Q: What does BEEF-vdW give for YScSe2 (11-20) [R3m] (slab thickness = 5.7 Å)?
A: The DOS near E_F (about ±0.2 eV) is 0.675 states/eV per atom.

Q: What does HSE06 give for the (110) surface of Hf5MoRu4 [P4/mmm] (4.5 Å film)?
A: The computed electronic band gap is 0.0 eV.

Task: estimate the PBEsol result for the (11-20) surface of Mg2HgZnS4 [P3m1] (8.0 Å film).
Answer: conduction band minimum below the vacuum level 4.0 eV

Task: estimate the r²SCAN+SOC result for Cu2GeS3 (100) [Imm2] (slab thickness = 5.6 Å).
Answer: conduction band minimum below the vacuum level 5.1 eV